Simulation summary

Within r2SCAN+rVV10 with HSE06 band edges, Im-3m Nb(110) on Pnma LaLuO3(100) (remark: this method failed a lab check: a barrier's change between two metals on one substrate) is found to have an electron barrier of 2.00 eV and a hole barrier of 4.56 eV. a La₂Zr₂O₇ (110)/ErNiSb (110) heterostructure was studied in r2SCAN+rVV10 with HSE06 band edges (remark: 4f levels left out), where its valence offset (film less substrate) equals -4.47 eV and its conduction offset (film less substrate) equals 0.675 eV. Within r2SCAN+rVV10, the RbTmO₂ (0001)/tetragonal GeO₂ (100) interface, coincidence cell 2 is found to have a work of separation of 0.512 J/m², a shortest distance across of 3.02 Å and an interface dipole of -4.24 eV. a ZnCN₂ (100)/BeO (101̄0) heterostructure was studied in r2SCAN+rVV10 with HSE06 band edges, where its valence offset (film less substrate) equals 1.17 eV and its conduction offset (film less substrate) equals -3.51 eV. AsTeSe2 (C2/c) was studied in r2SCAN+D4, where its density equals 4.66 g/cm³ and its energy above competing phases equals 50 meV/atom. R32 Ni3Se2(10-11) on P6222 CrSi2(10-10) was studied in r2SCAN+rVV10, where its shortest distance across equals 2.25 Å. the Au (111)/MoP₂ (021) interface was studied in r2SCAN+rVV10, where its work of separation equals 2.10 J/m², its shortest distance across equals 2.31 Å and its contact potential equals 0.497 eV. Within r2SCAN+rVV10 with HSE06 band edges, a GaAs (110)/KTaO₃ (110) heterostructure is found to have a valence offset (film less substrate) of 3.69 eV and a conduction offset (film less substrate) of 1.57 eV.